First-principles data

| Crystal | Space group | Method | Result |
|---|---|---|---|
| hafnium titanate (HfTiO4) | I41/amd | DFT (r2SCAN) | single-crystal elastic constant C44 20.27 GPa; highest phonon frequency at q = 0 for the cell used in the calculation 929.8 cm-1; Hill-averaged Poisson ratio 0.395; aggregate compressional wave velocity VP 6.476 km s⁻¹; vt (polycrystal) 2.702 km s⁻¹; Debye temperature (elastic) 396.8 K |
| silver cadmium lead sulfide Ag2CdPbS4 | I-42m | PET-MAD-S 1.6+D3(BJ) (machine-learned potential) | single-crystal elastic constant C44 16.20 GPa; Hill-averaged Poisson ratio 0.407; aggregate compressional wave velocity VP 3.556 km s⁻¹; vt (polycrystal) 1.405 km s⁻¹; Debye temperature (elastic) 162.2 K |
| GeSi4C5 | R3m | PET-OMat-S+D3(BJ) (machine-learned potential) | single-crystal elastic constant C44 155.6 GPa; Hill-averaged Poisson ratio 0.171; Vickers hardness (empirical model) 26.82 GPa; aggregate compressional wave velocity VP 10.78 km s⁻¹; vt (polycrystal) 6.793 km s⁻¹; Debye temperature (elastic) 1014 K |
| GaAl2PAs2 | I-4m2 | PET-MAD-S 1.6 (machine-learned potential) | single-crystal elastic constant C44 54.78 GPa; Hill-averaged Poisson ratio 0.248; Vickers hardness (empirical model) 6.345 GPa; aggregate compressional wave velocity VP 5.736 km s⁻¹; vt (polycrystal) 3.319 km s⁻¹; Debye temperature (elastic) 390.9 K |
| chalcopyrite BeSnAs2 | I-42d | PET-OMAD-S (machine-learned potential) | single-crystal elastic constant C44 46.87 GPa; Hill-averaged Poisson ratio 0.260; aggregate compressional wave velocity VP 4.609 km s⁻¹; vt (polycrystal) 2.627 km s⁻¹; Debye temperature (elastic) 310.6 K |
| scandium nitride Sc2N | R-3m | PET-OMat-S (machine-learned potential) | single-crystal elastic constant C44 27.69 GPa; Hill-averaged Poisson ratio 0.260; aggregate compressional wave velocity VP 6.786 km s⁻¹; vt (polycrystal) 3.864 km s⁻¹; Debye temperature (elastic) 505.8 K |
| MoRu2Ag intermetallic | P4/mmm | MACE-MPA-0 (machine-learned potential) | single-crystal elastic constant C44 83.37 GPa; Hill-averaged Poisson ratio 0.337; aggregate compressional wave velocity VP 4.750 km s⁻¹; vt (polycrystal) 2.355 km s⁻¹; Debye temperature (elastic) 316.6 K |
| TiCo2P2 | P-3m1 | MACE-MPA-0 (machine-learned potential) | single-crystal elastic constant C44 95.30 GPa; Hill-averaged Poisson ratio 0.297; aggregate compressional wave velocity VP 6.482 km s⁻¹; vt (polycrystal) 3.480 km s⁻¹; Debye temperature (elastic) 491.4 K |